Task: estimate the PBEsol result for Nb2IrSi2 in C2/m.
Answer: mean density of states in a window of roughly ±0.4 eV centred on E<sub>F</sub> 0.475 states/eV per atom

Task: estimate the PBEsol result for nickel replacing palladium (site 3 of 4) in keithconnite (Pd<sub>20</sub>Te<sub>7</sub>) (1 out of 20).
Answer: mean density of states in a window of roughly ±0.4 eV centred on E<sub>F</sub> 0.464 states/eV per atom

Task: estimate the PBEsol result for lead replacing strontium in strontium calcium indium nitride Sr<sub>2</sub>CaInN in P4/mmm, tetragonal (1 out of 16).
Answer: mean density of states in a window of roughly ±0.4 eV centred on E<sub>F</sub> 0.791 states/eV per atom

Task: estimate the HSE06 result for In substituting for Pb in PbNbO3 in Pm-3m (25% In).
Answer: mean density of states in a window of roughly ±0.4 eV centred on E<sub>F</sub> 0.236 states/eV per atom

Task: estimate the OFR2 result for AuIn2 in Fm-3m (remark: doubtful).
Answer: mean density of states in a window of roughly ±0.4 eV centred on E<sub>F</sub> 0.310 states/eV per atom

Task: estimate the N12 result for Fe3Co3Ga2 in Pmmm.
Answer: mean density of states in a window of roughly ±0.4 eV centred on E<sub>F</sub> 0.828 states/eV per atom, spin polarisation in the vicinity of the Fermi level -29.04 % and maximum local spin moment 2.586 Bohr magnetons

Task: estimate the PBEsol result for Ge<sub>3</sub>Pd<sub>2</sub>SiTi<sub>4</sub> in Amm2, orthorhombic.
Answer: mean density of states in a window of roughly ±0.4 eV centred on E<sub>F</sub> 0.652 states/eV per atom, Hill shear modulus 87.51 GPa, VRH-averaged elastic modulus E 221.4 GPa, highest Γ-point phonon frequency of the simulation cell 399.2 cm^-1, Ti<sub>2</sub>PdSi<sub>2</sub>–Ti<sub>2</sub>PdGe<sub>2</sub> mixing energy (P4/mbm endmembers as reference) 1.770 meV atom⁻¹ and Poisson's ratio from the Hill-averaged bulk and shear moduli 0.265

Q: What does HISS give for Ca6TaO8 in I4/mmm?
A: The mean density of states in a window of roughly ±0.4 eV centred on E<sub>F</sub> is 0.281 states/eV per atom.

Task: estimate the SCAN+rVV10 result for a neutral missing rhodium atom in rhodium palladium nickel germanide RhPdNi<sub>2</sub>Ge<sub>2</sub> in P4mm, tetragonal (calculated in a cell of 24 atoms).
Answer: mean density of states in a window of roughly ±0.4 eV centred on E<sub>F</sub> 0.360 states/eV per atom

Task: estimate the r2SCAN result for the Mg-Ir compound Mg<sub>6</sub>Ir in Cmcm, orthorhombic.
Answer: mean density of states in a window of roughly ±0.4 eV centred on E<sub>F</sub> 0.425 states/eV per atom

Task: estimate the HSE06 result for zinc replacing silicon (4-fold site) in molybdenum cobalt nickel silicide Mo<sub>2</sub>CoNiSi<sub>2</sub> in R3m, rhombohedral (1 out of 8) (remark: doubtful: the k-mesh, or the interpolation on it, may be too coarse).
Answer: mean density of states in a window of roughly ±0.4 eV centred on E<sub>F</sub> 0.750 states/eV per atom

Task: estimate the LDA result for palladium replacing molybdenum (site 1 of 2) in delta-molybdenum mononitride in P6<sub>3</sub>mc, hexagonal (1 out of 16).
Answer: mean density of states in a window of roughly ±0.4 eV centred on E<sub>F</sub> 0.407 states/eV per atom

Q: What does r2SCAN+SOC give for As<sub>2</sub>La<sub>4</sub>SeSi in P2/m, monoclinic (remark: doubtful: the average over energy may be far from the value at the Fermi level itself, and can even change the other way)?
A: The mean density of states in a window of roughly ±0.4 eV centred on E<sub>F</sub> is 0.264 states/eV per atom.

Q: What does rev-vdW-DF2 give for a neutral missing rhodium atom in Mg-Rh-Pt compound Mg<sub>3</sub>RhPt<sub>2</sub> in P-3m1, trigonal (calculated in a cell of 48 atoms)?
A: The mean density of states in a window of roughly ±0.4 eV centred on E<sub>F</sub> is 0.266 states/eV per atom.

Q: What does rev-vdW-DF2 give for a neutral Pt vacancy in PtPd4Se8 in R-3m (52-atom cell) (remark: doubtful)?
A: The mean density of states in a window of roughly ±0.4 eV centred on E<sub>F</sub> is 0.406 states/eV per atom.

Q: What does HSE06 give for the tantalum tungsten molybdenum carbide Ta<sub>2</sub>WMoC<sub>4</sub> in P3m1, trigonal?
A: The mean density of states in a window of roughly ±0.4 eV centred on E<sub>F</sub> is 0.371 states/eV per atom.

Task: estimate the SOGGA result for iridium replacing iron in L12 Fe<sub>3</sub>Pt (1 out of 24).
Answer: mean density of states in a window of roughly ±0.4 eV centred on E<sub>F</sub> 1.202 states/eV per atom, spin polarisation in the vicinity of the Fermi level -27.25 %, M<sub>tot</sub> per cell 63.19 Bohr magnetons and maximum local spin moment 2.700 Bohr magnetons

Task: estimate the r2SCAN+D3(BJ) result for CrB-type yttrium monosilicide in Cmcm, orthorhombic.
Answer: mean density of states in a window of roughly ±0.4 eV centred on E<sub>F</sub> 0.489 states/eV per atom

Task: estimate the HSE06 result for ZrPd14Bi in P4/mmm.
Answer: mean density of states in a window of roughly ±0.4 eV centred on E<sub>F</sub> 0.602 states/eV per atom

Task: estimate the LDA (VWN) result for Ge<sub>2</sub>Ni<sub>4</sub>Si<sub>2</sub>Zr<sub>3</sub> in Immm, orthorhombic.
Answer: mean density of states in a window of roughly ±0.4 eV centred on E<sub>F</sub> 0.416 states/eV per atom

Q: What does PBEsol give for LuScGe2 in Pm?
A: The mean density of states in a window of roughly ±0.4 eV centred on E<sub>F</sub> is 0.479 states/eV per atom, the Hill shear modulus is 61.54 GPa, the VRH-averaged elastic modulus E is 152.0 GPa, the ScGe–LuGe mixing energy (Cmcm endmembers as reference) is 8.405 meV atom⁻¹, the Poisson's ratio from the Hill-averaged bulk and shear moduli is 0.235 and the longitudinal wave speed c<sub>L</sub> in a polycrystal is 4.781 km s⁻¹.

Q: What does r2SCAN give for gallium replacing aluminum (site 4 of 5) in Pt-Ni-Al compound Pt<sub>3</sub>NiAl<sub>5</sub> in P3m1, trigonal (1 out of 20)?
A: The mean density of states in a window of roughly ±0.4 eV centred on E<sub>F</sub> is 0.505 states/eV per atom.

Q: What does r2SCAN give for Sc2Co3Sn2 in Cm?
A: The mean density of states in a window of roughly ±0.4 eV centred on E<sub>F</sub> is 0.733 states/eV per atom.

Q: What does HSE06 give for niobium replacing tungsten in GeSi<sub>3</sub>TaW in P4mm, tetragonal (1 out of 4)?
A: The mean density of states in a window of roughly ±0.4 eV centred on E<sub>F</sub> is 0.205 states/eV per atom.

Q: What does PBEsol give for sulfur replacing oxygen (site 4 of 4) in titanium vanadium oxide Ti<sub>3</sub>VO<sub>8</sub> in P2/m, monoclinic (1 out of 32)?
A: The mean density of states in a window of roughly ±0.4 eV centred on E<sub>F</sub> is 0.212 states/eV per atom, the spin polarisation in the vicinity of the Fermi level is 76.99 %, the M<sub>tot</sub> per cell is 4 Bohr magnetons and the maximum local spin moment is 0.921 Bohr magnetons.

Q: What does revTPSS give for titanium replacing hafnium in Hf-Ta-Al compound HfTaAl<sub>4</sub> in F-43m, cubic (1 out of 4)?
A: The mean density of states in a window of roughly ±0.4 eV centred on E<sub>F</sub> is 0.477 states/eV per atom.

Q: What does GAM give for rhenium replacing nickel in L12 GeNi<sub>3</sub> (1 out of 24)?
A: The mean density of states in a window of roughly ±0.4 eV centred on E<sub>F</sub> is 0.813 states/eV per atom.

Q: What does r2SCAN give for sulfur replacing tellurium in A15 Nb<sub>3</sub>Te (1 out of 16)?
A: The mean density of states in a window of roughly ±0.4 eV centred on E<sub>F</sub> is 0.520 states/eV per atom.

Task: estimate the HSE06 result for a neutral Ba vacancy in BaCaMg in I4mm (27-atom cell).
Answer: mean density of states in a window of roughly ±0.4 eV centred on E<sub>F</sub> 0.902 states/eV per atom

Q: What does HISS give for hafnium replacing zirconium in zirconium vanadium boride ZrVB<sub>4</sub> in P6/mmm, hexagonal (1 out of 4)?
A: The mean density of states in a window of roughly ±0.4 eV centred on E<sub>F</sub> is 0.245 states/eV per atom.

Task: estimate the r2SCAN result for the yttrium copper silicide YCuSi in P-6m2, hexagonal.
Answer: mean density of states in a window of roughly ±0.4 eV centred on E<sub>F</sub> 0.535 states/eV per atom

Q: What does LDA give for Ni3Fe in Cm?
A: The mean density of states in a window of roughly ±0.4 eV centred on E<sub>F</sub> is 1.114 states/eV per atom, the spin polarisation in the vicinity of the Fermi level is -59.10 % and the maximum local spin moment is 2.668 Bohr magnetons.
Measurements on Ni3Fe (Cu3Au type, Pm-3m) find an ordered moment of 2.97 μB (for Fe, ordered, neutron diffraction).